Simulation summary

compound	symmetry	functional	calculated direct gap E_g,dir [eV]
Ba2MgAl2As4	C2/m, No. 12	hybrid DFT (HSE06)	1.195